{"formula": "Am1 I4 O12 Pd1", "sg": "P1, triclinic", "xc": "r2SCAN", "remark": "One compound that might be among its lowest competing phases, AmI3O9 (space group P2_1/c, with 52 atoms in its primitive cell), went uncalculated, so the energy above the hull may be too low", "energy above hull [meV/atom]": 73}